Computed values

Co at the (221)[1-10] Σ9 STGB of fcc Rh, taking the place of rhodium atoms, 2.31 solute atoms per square nanometre | LDA + Landauer transport (remark: the same calculation in r2SCAN missed its lab check on pure metals' clean boundaries; the functionals differ widely on the added resistance; what a magnetic solute adds depends strongly on the functional; may not be converged) | specific resistance of one spin channel alone (spin up) 0.796 fΩ m² | specific resistance of one spin channel alone (spin down) 0.838 fΩ m²
Sb2Te3 [R-3m], tetradymite structure, in shear on (0001) along [1-100], other stresses relaxed | r2SCAN+rVV10 | gap between the layers (at 0% shear strain) 2.976 Å | gap between the layers (at 1.4% shear strain) 2.979 Å | gap between the layers (at 3.5% shear strain) 3.016 Å | gap between the layers (at 4.4% shear strain) 3.045 Å | gap between the layers (at 5.2% shear strain) 3.071 Å | gap between the layers (at 6.1% shear strain) 3.100 Å
GeSe2 glass, one triplet O2 molecule | r2SCAN on r2SCAN+rVV10 geometries (remark: not checked against measurements; a learned potential made the glass; the search can miss sites where the gas takes an electron or reacts; in some cells the top is approximate, as no saddle converged) | barrier to permeation (highest point of the easiest path through the glass, relative to the free gas, median over 5 cells) 0.60 eV | barrier to diffusion (highest point of the easiest path through the glass, relative to the lowest site, median over 5 cells) 0.68 eV
zircon-type HfSiO4, nickel at the hafnium position (Ni_Hf), charge 0, spin 1, about C1 symmetry, nucleus: Hf with 8 O at 2.08 to 2.29 Å, 3.28 Å from the atom with the most spin | PBEsol on HSE06 geometries (remark: hardly checked against measurements for such a metal; the isotropic part lacks core polarization) | isotropic ¹⁷⁷Hf hyperfine coupling a -2.10 MHz | axial ¹⁷⁷Hf hyperfine coupling b (A∥ = a + 2b) 0.10 MHz
NbB2 [P6/mmm], Cl trapped at a vacancy of B | DFT-r2SCAN (remark: not checked against measurements; the real crystal is probably full of vacancies, unlike this ideal one; the small cell strains the interstitial, raising its energy) | log10 of the vacancies per host atom needed to trap half of the Cl (100 °C) -46.5 | log10 of the vacancies per host atom needed to trap half of the Cl (400 °C) -26.2 | log10 of the vacancies per host atom needed to trap half of the Cl (800 °C) -16.8
wurtzite ZnO, silver–vacancy complex (Ag_Zn–V_Zn), total spin moment of 1 μB in the 0 charge state and 0 μB in the -1 charge state | HISS (remark: a lower electronic state was found; such values missed their lab check) | relaxation energy (charge 0, from the geometry of charge -1) 0.93 eV | Huang Rhys factor (charge 0, from the geometry of charge -1) 28 | effective phonon energy (charge 0, along the 0/-1 configuration coordinate) 29 meV | relaxation energy (charge -1, from the geometry of charge 0) 1.09 eV | Huang Rhys factor (charge -1, from the geometry of charge 0) 28 | effective phonon energy (charge -1, along the 0/-1 configuration coordinate) 36 meV
bare Au(111), ordered monolayer of the sulfonic acid C18H38O3S (R-SO3H → RSO3* + ½ H2, R = octadecyl), 3.92 molecules per nm², 2 per cell | BEEF-vdW on rev-vdW-DF2 geometries (remark: this kind of calculation missed its lab check; such changes were mostly too negative; without the herringbone reconstruction) | change in work function on coating 0.13 eV
substitutional S on Si sites at the (101) twin boundary in C54 TiSi2, 1.24 solute atoms per nm², with a the shortest axis and c the longest | PBEsol + Landauer transport (remark: the same calculation in r2SCAN missed its lab check on pure metals' clean boundaries; the solute hardly binds there; the solute's site lies off the boundary plane; may not be converged) | specific resistance added to the clean boundary's 0.233 fΩ m² | specific resistance 1.20 fΩ m² | mean electron reflection probability 43.6 % | Landauer conductance per area 0.3625 ×10¹⁵ S/m²
cubic intermetallic Cu3Pd(100) [Pm-3m, #221], L12 structure, 18.4 Å slab, relaxed in the 1×1 cell, cut between atomic planes 1.84 Å apart, with Cu outermost on one side and Cu and Pd on the other, on the side cut with Cu outermost, for the outermost Cu atom | DFT-r2SCAN | outward displacement from the bulk site -0.03 Å | lateral displacement from the bulk site 0.00 Å | Bader charge 0.05 e | shortest Cu-Pd distance 2.556 Å
gas-phase ion-pair formation e⁻ + SnH3(hmds) → SnH3⁻ + hmds⁺ (rearranged) + e⁻, hmds: bis(trimethylsilyl)amido | r2SCAN-D4//ωB97X-D3(BJ) (remark: not checked against measurements) | thermochemical threshold energy at 0 K 7.04 eV
sphalerite (ZnS), interstitial hydrogen atom (H_i), total spin moment of 1 μB in the 0 charge state and 0 μB in the -1 charge state | HISS (remark: one charge is never the lowest (negative U); such barriers missed their lab check, and real ones can be far lower) | classical capture barrier from the configuration-coordinate curves (electron capture at charge 0) 0.41 eV | Marcus capture barrier (electron capture at charge 0) 0.16 eV | classical capture barrier from the configuration-coordinate curves (hole capture at charge -1) 0.57 eV | Marcus capture barrier (hole capture at charge -1) 0.19 eV
reaction HI* + O* → OH* + I* on Al-terminated D023-ZrAl3(110) | r2SCAN+rVV10//rev-vdW-DF2 (remark: not checked against measurements) | reaction energy (each species adsorbed separately) -1.60 eV